Computed values

Hartree-Fock predicts that AgMnInS3 (P1) (+2% biaxial strain in the (001) plane, other dimensions held) has a magnetic moment per atom of 0.00 μB per atom.